Calculated properties

- delafossite AlAuO2 (R-3m): DFT (r2SCAN) energy of formation -2.08 eV/atom
- ZrLi2Br6 (P-31m): rev-vdW-DF2 computed band gap 2.62 eV